Computed values

Formula; Symmetry; Case; experiment; Functional; Remark; Calculated band gap [eV]
Sn2S3Se; C2/m; -; -; rVV10; -; 0.44
TaVSi4; Cm; on the lattice of TaNbSi4; -; DFT-HSE06; -; 0.00
alpha-Mg₃Sb₂; -; uniaxial [0001] strain of +0.5%; unstrained Mg3Sb2 (hexagonal, P-3m1): band gap 0.82 eV; PBEsol+D3; -; 0.18
hexagonal AlZr₄AsN₂; P6̄m2; -; -; DFT-HSE06; -; 0.00
orthorhombic Sc₂CaSrSb₂O₂; Pmm2; -; -; WC; -; 0.00
tetragonal NbCsNa₂O₄; I4̄2m; biaxial ε_∥ = -3%, (001) plane; -; DFT-HSE06; -; 5.41
tetragonal Sn₂La₄Ca₂CN; I4/mmm; -; -; HSE12s; -; 0.00
1T-SnSe₂; -; biaxial ε_∥ = +3%, (0001) plane; SnSe2 (P-3m1): band gap 1.0 eV (n-type); PBEsol+D3(BJ); -; 0.25
half-Heusler TiIrAs; F-43m; -; -; MS0; -; 0.79
rhombohedral Ge₂RuNbO₆; R3; -; -; DFT-r2SCAN; -; 0.00
orthorhombic ordered Cd₀.₄Zn₀.₆Se; Imm2; -; -; DFT-PBEsol; -; 0.81
monoclinic CdCa₂IBr₅; Cm; uniaxial [010] strain of +2.4%; -; HSE06+D3(BJ); -; 3.74
InGaSe3; P63/mmc; -; -; HISS; -; 0.00
orthorhombic ordered Sn₀.₂₅Si₀.₇₅O₂; Cmmm; -; -; DFT-HSE06; -; 5.52
tetragonal ZnBe₂MgS₄; P4̄2m; biaxial ε_∥ = +2%, (001) plane; -; evGW0@r2SCAN; -; 4.94
trigonal Al₆AsN₅; P31m; -; -; B1WC; -; 3.96
zinc-blende ZnSe; F-43m; +3.6% shear strain between [110] and [001]; unstrained ZnSe (F-43m): band gap 2.6 eV (0 K); TASK; -; 2.73
trigonal ZnCdMgO₃; P3m1; biaxial ε_∥ = -0.5%, (0001) plane; -; LDA (VWN); -; 0.54
rhombohedral Al₂In₃P₂Sb₃; R3m; in the unit cell of Ga₃Al₂P₂Sb₃; -; DFT-r2SCAN; -; 0.00
monoclinic Ti₆Zr₂HfCN₂; Cm; -; -; SCAN+rVV10; -; 0.00
monoclinic ordered ZnS₀.₇₅Se₀.₂₅; Cm; -; -; DFT-HSE06; -; 3.03
rhombohedral Sn₃N₄; R3̄m; -; Sn3N4 (γ, spinel, Fd-3m): band gap 1.55 eV; r2SCAN0; -; 1.81
La2Ag2SiZn; P3m1; on the lattice of La2Ag2SiSn; -; HSE03; -; 0.00
monoclinic SnHgCu₂STe₃; Cm; at 4.5 GPa; -; HSEsol; doubtful; 0.63